Calculated properties

* wz-GaN:Zn,Ge with 25% Zn and 25% Ge as percentages of all cation sites, no applied stress, one SQS realization with cell contents Ga24Zn12Ge12N48, uniformly poled (one domain): r2SCAN (remark: not checked against measurements) piezoelectric coefficient e33 0.63 C m⁻², piezoelectric coefficient e31 -0.35 C m⁻², piezoelectric coefficient e15 -0.25 C m⁻², e31,f piezoelectric coefficient of a substrate-clamped film -0.51 C m⁻²
* Pca2₁ ZrO2 with La on 12.5% and Mo on 6.25% of the cation sites, zero stress, single Zr26La4Mo2O64 SQS, single domain, axis 1 ∥ long axis, axis 3 ∥ P (fluorite reference): r2SCAN (remark: not checked against measurements) piezoelectric coefficient e33 -2.29 C m⁻², piezoelectric coefficient e31 -3.37 C m⁻², piezoelectric coefficient e32 -2.12 C m⁻², piezoelectric coefficient e15 -0.32 C m⁻², piezoelectric coefficient e24 0.55 C m⁻²
* polar orthorhombic ZrO2 (space group Pca2_1) with 6.25% of the cations replaced by La and 3.12% of the anions replaced by Cl, zero stress, single Zr30La2O62Cl2 SQS, single domain, axis 1 ∥ long axis, axis 3 ∥ P (fluorite reference): HSE06 (remark: not checked against measurements) piezoelectric coefficient e33 -1.74 C m⁻², piezoelectric coefficient e31 -2.24 C m⁻², piezoelectric coefficient e32 -1.86 C m⁻², piezoelectric coefficient e15 -0.36 C m⁻², piezoelectric coefficient e24 0.56 C m⁻²
* polar orthorhombic (Pca21) HfO2 with Mg on 3.12% of the cation sites and W on 3.12% of the cation sites, stress-free, one quasi-random Hf30MgWO64 cell, single domain, axis 1 the long one and 3 along the polarization as counted from fluorite: HSE06 (remark: not checked against measurements) piezoelectric coefficient e33 -1.42 C m⁻², piezoelectric coefficient e31 -2.43 C m⁻², piezoelectric coefficient e32 -1.53 C m⁻², piezoelectric coefficient e15 -0.40 C m⁻², piezoelectric coefficient e24 0.52 C m⁻²
* Pca2_1 ZrO2 with 12.5 cat.% Al clustered on adjacent cation sites and compensating V_O on 3.12% of O sites, at zero stress, Zr28Al4O62 supercell without domain walls, tensor axes: 1 long axis, 3 along P (P = 0 in fluorite): r2SCAN (remark: not checked against measurements) piezoelectric coefficient e33 -2.10 C m⁻², piezoelectric coefficient e31 -1.48 C m⁻², piezoelectric coefficient e32 -2.33 C m⁻², piezoelectric coefficient e15 -0.09 C m⁻², piezoelectric coefficient e24 0.62 C m⁻²
* Pca2₁ HfO2 with Ba on 3.12% and W on 3.12% of the cation sites, zero stress, single Hf30BaWO64 SQS, single domain, axis 1 ∥ long axis, axis 3 ∥ P (fluorite reference): r2SCAN (remark: not checked against measurements) piezoelectric coefficient e33 -1.64 C m⁻², piezoelectric coefficient e31 -2.93 C m⁻², piezoelectric coefficient e32 -1.64 C m⁻², piezoelectric coefficient e15 -0.41 C m⁻², piezoelectric coefficient e24 0.67 C m⁻²
* polar orthorhombic ZrO2 (space group 29) with a cation-site Sn fraction of 6.25%, ε_biax = -2%, (001) film, one Zr30Sn2O64 SQS, monodomain, axes: 1 long, 3 along P (P = 0 in fluorite): r2SCAN+rVV10 (remark: not checked against measurements) piezoelectric coefficient e33 -1.14 C m⁻², piezoelectric coefficient e31 -1.18 C m⁻², piezoelectric coefficient e32 -2.02 C m⁻², piezoelectric coefficient e15 -0.12 C m⁻², piezoelectric coefficient e24 0.77 C m⁻²
* Pca2₁ Hf0.5Zr0.5O2 with Sr on 3.12% and Ta on 6.25% of the cation sites, zero stress, single Zr15Hf14Ta2SrO64 SQS, single domain, axis 1 ∥ long axis, axis 3 ∥ P (fluorite reference): r2SCAN (remark: not checked against measurements) piezoelectric coefficient e33 -1.37 C m⁻², piezoelectric coefficient e31 -2.06 C m⁻², piezoelectric coefficient e32 -1.67 C m⁻², piezoelectric coefficient e15 -0.28 C m⁻², piezoelectric coefficient e24 0.75 C m⁻²
* polar orthorhombic (Pca21) ZrO2 with Ga on 12.5% of the cation sites and compensating vacancies on 3.12% of the O sites, (111) film at 0% biaxial strain, one quasi-random Zr28Ga4O62 cell, single domain, axis 1 the long one and 3 along the polarization as counted from fluorite: LDA (remark: not checked against measurements; the polar phase is strongly distorted) piezoelectric coefficient e33 -1.47 C m⁻², piezoelectric coefficient e31 1.65 C m⁻², piezoelectric coefficient e32 -2.32 C m⁻², piezoelectric coefficient e15 0.06 C m⁻², piezoelectric coefficient e24 0.77 C m⁻²
* wz-GaN:Zn,Ge with 12.5% Zn and 12.5% Ge as percentages of all cation sites, no applied stress, one SQS realization with cell contents Ga36Zn6Ge6N48, uniformly poled (one domain): r2SCAN (remark: not checked against measurements) piezoelectric coefficient e33 0.65 C m⁻², piezoelectric coefficient e31 -0.39 C m⁻², piezoelectric coefficient e15 -0.27 C m⁻², e31,f piezoelectric coefficient of a substrate-clamped film -0.56 C m⁻²
* Pca2₁ HfO2 with Mg on 3.12% and Ta on 6.25% of the cation sites, zero stress, single Hf29Ta2MgO64 SQS, single domain, axis 1 ∥ long axis, axis 3 ∥ P (fluorite reference): PBEsol (remark: not checked against measurements) piezoelectric coefficient e33 -1.34 C m⁻², piezoelectric coefficient e31 -1.67 C m⁻², piezoelectric coefficient e32 -1.42 C m⁻², piezoelectric coefficient e15 -0.25 C m⁻², piezoelectric coefficient e24 0.68 C m⁻²
* wurtzite ZnO with Ca on 50% of the cation sites, stress-free, one quasi-random Zn24Ca24O48 cell, single domain: HSE06 (remark: not checked against measurements) piezoelectric coefficient e33 2.41 C m⁻², piezoelectric coefficient e31 -0.56 C m⁻², piezoelectric coefficient e15 -0.22 C m⁻², e31,f piezoelectric coefficient of a substrate-clamped film -2.98 C m⁻²
* polar o-Hf0.25Zr0.75O2 with 6.25% of the cations replaced by Sr and 3.12% of the O sites left vacant as compensation, zero stress, single Zr23Hf7Sr2O62 SQS, single domain, axis 1 ∥ long axis, axis 3 ∥ P (fluorite reference): HSE06 (remark: not checked against measurements) piezoelectric coefficient e33 -1.25 C m⁻², piezoelectric coefficient e31 -1.51 C m⁻², piezoelectric coefficient e32 -1.89 C m⁻², piezoelectric coefficient e15 -0.48 C m⁻², piezoelectric coefficient e24 0.44 C m⁻²
* polar o-HfO2 with 6.25% of the cations replaced by Lu and 1.56% of the O sites left vacant as compensation, ε_biax = -2%, (111) film, one Hf30Lu2O63 SQS, monodomain, axes: 1 long, 3 along P (P = 0 in fluorite): LDA (remark: not checked against measurements) piezoelectric coefficient e33 -1.70 C m⁻², piezoelectric coefficient e31 -0.74 C m⁻², piezoelectric coefficient e32 -1.37 C m⁻², piezoelectric coefficient e15 -0.04 C m⁻², piezoelectric coefficient e24 0.74 C m⁻²
* Pca2₁ Hf0.5Zr0.5O2 with Y on 6.25% and W on 3.12% of the cation sites, zero stress, single Zr15Hf14Y2WO64 SQS, single domain, axis 1 ∥ long axis, axis 3 ∥ P (fluorite reference): PBEsol (remark: not checked against measurements) piezoelectric coefficient e33 -1.48 C m⁻², piezoelectric coefficient e31 -1.72 C m⁻², piezoelectric coefficient e32 -1.61 C m⁻², piezoelectric coefficient e15 -0.25 C m⁻², piezoelectric coefficient e24 0.72 C m⁻²
* Se-substituted polar orthorhombic HfO2 (Pca2_1) with Se on 6.25% of the anion sites, at zero stress, Hf32O60Se4 supercell without domain walls, tensor axes: 1 long axis, 3 along P (P = 0 in fluorite): r2SCAN+rVV10 (remark: not checked against measurements) piezoelectric coefficient e33 -1.55 C m⁻², piezoelectric coefficient e31 -1.12 C m⁻², piezoelectric coefficient e32 -0.66 C m⁻², piezoelectric coefficient e15 -0.09 C m⁻², piezoelectric coefficient e24 0.44 C m⁻²